{"compound": "Ag₃Po₂Cl₂", "space_group": "C2/m, monoclinic", "method": "r2SCAN+rVV10", "mean Bader basin volume (Ag) [Å³]": 19.6, "mean Bader basin volume (Po) [Å³]": 35.5, "mean Bader basin volume (Cl) [Å³]": 24.0}
{"compound": "C₈H₁₀FN₃O₅", "space_group": "P2₁, monoclinic", "method": "r2SCAN+rVV10", "mean Bader basin volume (C) [Å³]": 6.2, "mean Bader basin volume (H) [Å³]": 4.8, "mean Bader basin volume (O) [Å³]": 16.1, "mean Bader basin volume (N) [Å³]": 12.4, "mean Bader basin volume (F) [Å³]": 16.0}
{"compound": "RbYMgTe3", "space_group": "Cmcm", "method": "r2SCAN+rVV10", "mean Bader basin volume (Rb) [Å³]": 29.8, "mean Bader basin volume (Y) [Å³]": 16.6, "mean Bader basin volume (Mg) [Å³]": 7.0, "mean Bader basin volume (Te) [Å³]": 52.8}
{"compound": "MgPd₁₄Bi", "space_group": "P4/mmm, tetragonal", "method": "r²SCAN", "mean Bader basin volume (Mg) [Å³]": 5.5, "mean Bader basin volume (Pd) [Å³]": 16.1, "mean Bader basin volume (Bi) [Å³]": 17.3}
{"compound": "NbMn₂P₁₂", "space_group": "C2/c, monoclinic", "method": "r²SCAN", "mean Bader basin volume (Nb) [Å³]": 13.7, "mean Bader basin volume (Mn) [Å³]": 9.7, "mean Bader basin volume (P) [Å³]": 15.9}
{"compound": "CaPtIn3", "space_group": "Pnma", "method": "r²SCAN", "mean Bader basin volume (Ca) [Å³]": 15.4, "mean Bader basin volume (Pt) [Å³]": 26.3, "mean Bader basin volume (In) [Å³]": 25.6}
{"compound": "Rb2YPuS4", "space_group": "P2/m", "method": "r2SCAN+rVV10", "mean Bader basin volume (Rb) [Å³]": 27.4, "mean Bader basin volume (Y) [Å³]": 14.8, "mean Bader basin volume (Pu) [Å³]": 20.7, "mean Bader basin volume (S) [Å³]": 32.8}
{"compound": "Rb₅LaMo₄O₁₆", "space_group": "P2/m, monoclinic", "method": "r²SCAN", "mean Bader basin volume (Rb) [Å³]": 25.1, "mean Bader basin volume (La) [Å³]": 19.8, "mean Bader basin volume (Mo) [Å³]": 11.0, "mean Bader basin volume (O) [Å³]": 17.9}
{"compound": "ScZrSe₃", "space_group": "C2/m, monoclinic", "method": "r²SCAN", "mean Bader basin volume (Sc) [Å³]": 10.9, "mean Bader basin volume (Zr) [Å³]": 14.1, "mean Bader basin volume (Se) [Å³]": 31.3}
{"compound": "Pd14CuSi", "space_group": "Amm2", "method": "r²SCAN", "mean Bader basin volume (Pd) [Å³]": 15.2, "mean Bader basin volume (Cu) [Å³]": 10.8, "mean Bader basin volume (Si) [Å³]": 10.8}
{"compound": "Cd₄Al₆O₁₂S", "space_group": "I4̄3m, cubic", "method": "r²SCAN", "mean Bader basin volume (Cd) [Å³]": 18.9, "mean Bader basin volume (Al) [Å³]": 3.5, "mean Bader basin volume (O) [Å³]": 18.0, "mean Bader basin volume (S) [Å³]": 33.5}
{"compound": "Sr₃Pd₃Al₂", "space_group": "Pnma, orthorhombic", "method": "r²SCAN", "mean Bader basin volume (Sr) [Å³]": 21.1, "mean Bader basin volume (Pd) [Å³]": 35.9, "mean Bader basin volume (Al) [Å³]": 14.9}
{"compound": "NaCaDyF₆", "space_group": "P3, trigonal", "method": "r²SCAN", "mean Bader basin volume (Na) [Å³]": 8.4, "mean Bader basin volume (Ca) [Å³]": 10.9, "mean Bader basin volume (Dy) [Å³]": 12.2, "mean Bader basin volume (F) [Å³]": 12.8}
{"compound": "Y3Ir3Si", "space_group": "C2/m", "method": "r²SCAN", "mean Bader basin volume (Y) [Å³]": 15.2, "mean Bader basin volume (Ir) [Å³]": 28.1, "mean Bader basin volume (Si) [Å³]": 12.3}
{"compound": "Ca₂Pd₂Hg", "space_group": "Immm, orthorhombic", "method": "r²SCAN", "mean Bader basin volume (Ca) [Å³]": 14.5, "mean Bader basin volume (Pd) [Å³]": 27.3, "mean Bader basin volume (Hg) [Å³]": 29.0}
{"compound": "CsBaAs₃", "space_group": "C2/m, monoclinic", "method": "r2SCAN+rVV10", "mean Bader basin volume (Cs) [Å³]": 40.4, "mean Bader basin volume (Ba) [Å³]": 28.9, "mean Bader basin volume (As) [Å³]": 34.9}
{"compound": "Ca2MnZn3Ge4", "space_group": "P-4m2", "method": "r²SCAN", "mean Bader basin volume (Ca) [Å³]": 14.4, "mean Bader basin volume (Mn) [Å³]": 15.2, "mean Bader basin volume (Zn) [Å³]": 16.6, "mean Bader basin volume (Ge) [Å³]": 24.4}
{"compound": "ScTaRu", "space_group": "Cmcm, orthorhombic", "method": "r²SCAN", "mean Bader basin volume (Sc) [Å³]": 10.4, "mean Bader basin volume (Ta) [Å³]": 18.2, "mean Bader basin volume (Ru) [Å³]": 23.3}
{"compound": "CaNiPuS₃", "space_group": "Cmcm, orthorhombic", "method": "r²SCAN", "mean Bader basin volume (Ca) [Å³]": 13.7, "mean Bader basin volume (Ni) [Å³]": 12.9, "mean Bader basin volume (Pu) [Å³]": 18.9, "mean Bader basin volume (S) [Å³]": 25.6}
{"compound": "NaY(IO₃)₄", "space_group": "Cc, monoclinic", "method": "r2SCAN+rVV10", "mean Bader basin volume (Na) [Å³]": 8.5, "mean Bader basin volume (Y) [Å³]": 12.2, "mean Bader basin volume (I) [Å³]": 16.1, "mean Bader basin volume (O) [Å³]": 15.1}
{"compound": "CaRh2Ge", "space_group": "P63/mmc", "method": "r²SCAN", "mean Bader basin volume (Ca) [Å³]": 13.2, "mean Bader basin volume (Rh) [Å³]": 20.5, "mean Bader basin volume (Ge) [Å³]": 15.2}
{"compound": "RbLiMnCl₄", "space_group": "P2₁/m, monoclinic", "method": "r2SCAN+U+rVV10", "mean Bader basin volume (Rb) [Å³]": 27.7, "mean Bader basin volume (Li) [Å³]": 3.4, "mean Bader basin volume (Mn) [Å³]": 12.5, "mean Bader basin volume (Cl) [Å³]": 31.4}
{"compound": "Ag₃PdBr₇", "space_group": "Cm, monoclinic", "method": "r2SCAN+rVV10", "mean Bader basin volume (Ag) [Å³]": 21.9, "mean Bader basin volume (Pd) [Å³]": 14.4, "mean Bader basin volume (Br) [Å³]": 31.5}
{"compound": "FeGaTeO₆", "space_group": "P3̄1c, trigonal", "method": "r2SCAN+U", "mean Bader basin volume (Fe) [Å³]": 8.0, "mean Bader basin volume (Ga) [Å³]": 6.8, "mean Bader basin volume (Te) [Å³]": 8.3, "mean Bader basin volume (O) [Å³]": 12.0}